Simulation summary

crystal, system, theory, remark, result
β-Si3N4(0001) with 6.0 NH2 and 6.0 NH per nm², "band of the symmetric N-H stretch of weakly hydrogen-bonded NH2 bonded to Si (4 modes per cell) at the reacting site after the step N-H* + MoF6 → N-MoF5* + HF, 1.5 nm² cell", r2SCAN+rVV10, the product may have lower forms, ⟨d⟩ of the stretching bonds 1.012 Å; Cartesian force constant of the bonded pair projected onto the bond axis 41.8 eV/Å²; hydrogen-bond length from H to F or N 2.41 Å
a-HfO2 (6.7 OH/nm²), "surface O atom (bonded to H and 2 Hf, and to Si of the adsorbate; 1.8 Å below the adsorbate-free surface's top heavy atom) beside intact adsorbed Si(OEt)4, at a coverage of 0.84/nm²", PBEsol ΔSCF on r2SCAN+rVV10 geometries, "its lab check passed, but had no case like this; one small patch, and a learned potential made the glass; a bond of the surface opens", oxygen 1s ionisation energy referred to the adsorbate-free surface's vacuum level after calibration against a single measured line 537.23 eV; ΔEB(O 1s) relative to the substrate line 2.72 eV